Computed values

At the r2SCAN level, the hexagonal Mn$_{2}$Te$_{3}$ (10$\bar{1}$1) surface in P6$_{3}$/mcm (4.0 Å film) shows a density of states within about 0.2 eV of the Fermi energy of 0.437 states/eV per atom, a spin polarization near E$_{F}$ of 37.16 % and a maximum local spin moment of 3.917 μ_B.
At the PBEsol level, tetragonal Ca$_{3}$CuN$_{2}$O in P4/mmm shows a C33 of 247.8 GPa, a C44 of 45.73 GPa, a Poisson's ratio from the Hill-averaged bulk and shear moduli of 0.262, a longitudinal sound velocity v$_{l}$ (polycrystalline) of 6.828 km s⁻¹, a polycrystalline transverse sound velocity of 3.878 km s⁻¹ and a Debye temperature from elastic constants of 525.8 K.
At the HSE06 level, germanium-site aluminum (site 2 of 5) in trigonal Ge$_{5}$SiSn$_{6}$ in P3m1 (1 in 15) shows a substitution energy E$_{sub}$ of -0.3 eV.
According to r2SCAN+SOC, the B2 thorium monoantimonide (110) surface (16.2 Å film) (remark: doubtful: it includes the strain energy of another functional's geometry) has a surface energy γ of 0.8 J/m².